Computed values

We ran r²SCAN+rVV10 shifted to the HSE06 gap on monoclinic ScPuCl$_{6}$ (C2/m) and found that its refractive index n$_{b}$ at 589 nm is 1.75, its n (λ = 589 nm, E at 29° to c) is 1.82 and its refractive index at 589 nm in a direction 45° from the a axis is 1.85.
When monoclinic Nb$_{2}$O$_{2}$F$_{3}$ (C2/c) is calculated with r²SCAN shifted to the HSE06 gap, the n (λ = 589 nm, E at 34° to c) is 1.78, the refractive index n$_{b}$ at 589 nm is 1.91 and the refractive index at 589 nm in a direction 55° from the a axis is 3.44.
When C3H5N7O2 (Cc) is calculated with r²SCAN+rVV10 shifted to the HSE06 gap, the refractive index at 589 nm in a direction 28° from the a axis is 1.49, the refractive index n$_{b}$ at 589 nm is 1.90 and the n (λ = 589 nm, E at 16° to c) is 1.96.
When rhombohedral RbZn$_{2}$(BO$_{3}$)Br$_{2}$ (R32) is calculated with r²SCAN shifted to the HSE06 gap, the ordinary refractive index at 589 nm is 1.61 and the refractive index n$_{c}$ at 589 nm is 1.66.
When monoclinic RbLiWBr$_{6}$ (C2/c) is calculated with r²SCAN+U+rVV10 shifted to the HSE06 gap, the refractive index at 589 nm in a direction 12° from the a axis is 2.05, the n (λ = 589 nm, E at 12° to c) is 2.10 and the refractive index n$_{b}$ at 589 nm is 2.13.
We ran r²SCAN shifted to the HSE06 gap on BaCu2TiS4 (I222) and found that its real part of the refractive index for E ∥ a at 589 nm is 2.87, its refractive index n$_{b}$ at 589 nm is 2.90 and its refractive index n$_{c}$ at 589 nm is 2.87.
We ran r²SCAN+rVV10 shifted to the HSE06 gap on CrPoBr (P3m1) and found that its ordinary refractive index at 589 nm is 4.23 and its refractive index n$_{c}$ at 589 nm is 3.58.
We ran r²SCAN shifted to the HSE06 gap on Sr2LaF7 (R3m) and found that its ordinary refractive index at 589 nm is 1.52 and its refractive index n$_{c}$ at 589 nm is 1.51.
When monoclinic Rb$_{2}$BaUTe$_{4}$ (P2/m) is calculated with r²SCAN+rVV10 shifted to the HSE06 gap, the n (λ = 589 nm, E at 38° to c) is 2.32, the refractive index at 589 nm in a direction 20° from the a axis is 2.62 and the refractive index n$_{b}$ at 589 nm is 2.67.
When Li3DyHo2Te6 (C2/m) is calculated with r²SCAN+rVV10 shifted to the HSE06 gap, the refractive index along c* at a wavelength of 589 nm is 2.96, the refractive index n$_{b}$ at 589 nm is 3.23 and the real part of the refractive index for E ∥ a at 589 nm is 3.23.
We ran r²SCAN shifted to the HSE06 gap on trigonal LaIrF$_{6}$ (P$\bar{3}$1c) and found that its ordinary refractive index at 589 nm is 1.61 and its refractive index n$_{c}$ at 589 nm is 1.63.
When Ag10Ge3S11 (P-1) is calculated with r²SCAN shifted to the HSE06 gap, the refractive index at 589 nm in a direction 35° from the a axis is 2.81, the n (λ = 589 nm, E at 46° to c) is 2.84 and the index of refraction at 589 nm along a principal axis tilted 48° from b is 2.86.